Simulation summary

compound; system; functional; remark; result
gaseous SiFBr2; name: dibromofluorosilyl radical; CCSD(T)//ωB97X-D3(BJ); -; adiabatic IP 7.88 eV
gaseous Os(OH)2; name: dihydroxoosmium; PBE0-D3(BJ)//ωB97X-D3(BJ); "not checked against measurements; a ground state's spin is unsure"; adiabatic IP 8.11 eV
gaseous IrMeCl; name: chloro(methyl)iridium; B2GP-PLYP-D3(BJ)//ωB97X-D3(BJ); "not checked against measurements; a ground state's spin is unsure"; adiabatic IP 8.63 eV
gaseous C2H3; name: vinyl radical; PBE0-D3(BJ)//ωB97X-D3(BJ); -; adiabatic IP 8.70 eV
gaseous WO2Me2; name: dimethyldioxotungsten; B2GP-PLYP-D3(BJ)//ωB97X-D3(BJ); not checked against measurements; "adiabatic IP 10.32 eV; vertical electron affinity 0.50 eV; adiabatic EA 1.04 eV; negative-ion vertical detachment energy 1.66 eV"
gaseous CH3NC(CH3)CHC(CH3)NH; -; ωB97M-V//ωB97X-D3(BJ); not checked against measurements; AIE (cation rearranges) 4.67 eV
gaseous CH3CH2CHCH; -; ωB97M-V//ωB97X-D3(BJ); not checked against measurements; AIE (cation rearranges) 7.04 eV
gaseous As(iPr)Cl2; name: dichloro(isopropyl)arsine; ωB97M-V//ωB97X-D3(BJ); not checked against measurements; "adiabatic IP 9.04 eV; adiabatic EA 1.41 eV; negative-ion vertical detachment energy 3.38 eV"
gaseous Ru(MeCp); name: (methylcyclopentadienyl)ruthenium; PBE0-D3(BJ)//ωB97X-D3(BJ); not checked against measurements; "adiabatic IP 5.54 eV; vertical electron affinity 0.47 eV"
gaseous BF2(NH3); name: amminedifluoroboron; PBE0-D3(BJ)//ωB97X-D3(BJ); "not checked against measurements; a structure keeps a stray imaginary mode"; adiabatic IP 5.45 eV
gaseous BFI; name: fluoroiodoboron; B2GP-PLYP-D3(BJ)//ωB97X-D3(BJ); -; adiabatic IP 7.37 eV
gaseous GaMe; name: methylgallium; CCSD(T)//ωB97X-D3(BJ); not checked against measurements; adiabatic IP 7.89 eV
gaseous GeClBr3; name: tribromochlorogermane; ωB97M-V//ωB97X-D3(BJ); not checked against measurements; "adiabatic IP 10.39 eV; vertical electron affinity 1.13 eV; adiabatic EA 2.23 eV; negative-ion vertical detachment energy 3.48 eV"
gaseous ZnEt(OH2); name: aqua(ethyl)zinc; ωB97M-V//ωB97X-D3(BJ); not checked against measurements; adiabatic IP 5.43 eV
gaseous SiHClBr; name: bromochlorosilyl radical; B2GP-PLYP-D3(BJ)//ωB97X-D3(BJ); -; adiabatic IP 7.67 eV
gaseous Si(O)HMe; name: hydrido(methyl)oxosilicon; PBE0-D3(BJ)//ωB97X-D3(BJ); "not checked against measurements; the ion is at best metastable"; adiabatic IP 9.77 eV